Calculated properties

Crystal & Symmetry & Case & Theory & Remark & Result \\
\hline
NaLa$_{2}$TaO$_{6}$ & R3 & neutral Na on the La site (site 1 of 2), 30-atom supercell & vdW-DF-cx & doubtful: the cell, or its vacuum, may be too small for this result & largest spin moment on one atom 0.694 μB \\
Ag2Sb2SeS5 & Cm & - & r2SCAN & - & density of states within about 0.4 eV of the Fermi level 0.396 states/eV per atom; energy of mixing from AgSbSe3 and AgSbS3 in the C2/m structure 5.778 meV/atom \\
B2CS & I-42d & (110) surface, 8.8 Å film & r2SCAN & - & ionization energy 5.21 eV \\
CsCl-type NiAl & - & Ru on the Ni site, 1/16 substitution & LDA & doubtful: it includes the strain energy of another functional's geometry & substitution energy 0.12 eV \\
L12 Ni3Sn & Pm-3m & Ir substituting for Ni, 8.33% Ir & HSE06 & - & density of states within about 0.4 eV of the Fermi level 0.506 states/eV per atom \\
Cd$_{4}$HgSeTe$_{4}$ & Cm & (010) facet, d$_{slab}$ = 6.8 Å & PET-MAD-S 1.6 (machine-learned potential) & - & surface energy 0.29 J/m² \\
Rb$_{3}$VCO$_{8}$ & Cm & - & DD-RSH-CAM & - & computed widest gap near the Fermi level 7.350 eV; computed gap between filled and empty levels 7.350 eV \\
Ti$_{3}$Ta$_{2}$Al$_{2}$C$_{3}$ & R3m & - & HSE06 & - & density of states within about 0.4 eV of the Fermi level 0.253 states/eV per atom \\
Cd$_{5}$S$_{2}$SeTe$_{2}$ & Cm & (010) facet, d$_{slab}$ = 6.5 Å & HSE06 & - & computed smallest direct gap 2.345 eV \\
AgIn5 & P4/mmm & (110) surface, 6.9 Å film & r2SCAN & - & mean distance to the nearest neighbour 3.106 Å; distance between the film's outermost nuclei 5.267 Å; shortest distance between two atoms 2.802 Å \\
X1-Gd$_{2}$SiO$_{5}$ & - & P on the Si site, 1/4 substitution & PBEsol & - & net spin moment of the cell 55 μB; largest spin moment on one atom 6.787 μB \\
InGa4AlAs6 & P3 & - & PET-MAD-S 1.6 (machine-learned potential) & - & volume 23.7 Å³ per atom \\